Ho5Pd2Bi in I4/mcm | r2SCAN | ΔH_f -0.78 eV/atom
Ba2Pt in R-3m | r2SCAN+rVV10 | ΔH_f -0.67 eV/atom
Re3Se4Cl in P-1 | r2SCAN+rVV10 | ΔH_f -0.57 eV/atom
LaYFe4 in F-43m | r2SCAN | ΔH_f 0.14 eV/atom
Nb3Mn3Ge2As in P-62m | PBE | ΔH_f -0.40 eV/atom
GdScMg6 in Fm-3m | r2SCAN | ΔH_f -0.06 eV/atom
B2SeS in R3m | r2SCAN | ΔH_f -0.32 eV/atom
V2SnSb3 in Cmcm | r2SCAN | ΔH_f -0.11 eV/atom